First-principles data

MACE-MPA-0 (machine-learned potential) run on MgCd3Te4 [P3m1], +3% uniaxial strain along [11-20] finished: energy relative to the unstrained cell = 3.124 meV/atom, uniaxial stress, positive in tension = 0.922 GPa
GW (G0W0@PBE) run on magnesium monoxide (MgO) [Fm-3m] finished: theoretical band gap = 7.20 eV [experiment: band gap 7.83 eV]
MACE-MPA-0 (machine-learned potential) run on O5 Sb2 Si1 [Imm2] (remark: doubtful: it includes the strain energy of another functional's geometry) finished: formation energy = -1.46 eV per atom
WC run on zinc-blende AlP [F-43m] (remark: doubtful: the result may owe much to the strain of another method's geometry) finished: theoretical band gap = 1.49 eV [experiment: band gap 2.45 eV (300 K, indirect)]